formula  case  method  remark  segregation energy from a substitutional site in bulk Rh (negative if bound) [eV]
Mo at the fcc Rh Σ5 (210)[001] symmetric tilt GB  substitutional at a Rh site 1.1 Å from the GB plane, one solute per 0.81 nm²  r²SCAN  this method missed its lab check  -0.07